Computed values

cubic Si3Ge5 (P-43m, cubic) by MACE-MPA-0 (machine-learned potential) -> atomic volume 22.0 Å^3/atom
SnGaSbSe4, two-dimensional (2D) nanosheet by PBE (remark: doubtful) -> electron affinity 4.58 eV
CdI2-type titanium ditelluride, -2.4% biaxial strain parallel to (0001) by r²SCAN+D3(BJ) -> lowest zone-center optical phonon frequency (negative if imaginary) 103.2 cm-1
cubic NiFe3N (Pm-3m, cubic) by PBEsol -> crystal density 7.684 g/cc, nearest-neighbor distance averaged over all atoms 2.020 Å, a 3.731 Å, average Ni-site bond length (12 nearest neighbors) 2.638 Å [lab value: a = 3.79 Å (cubic, 293 K)]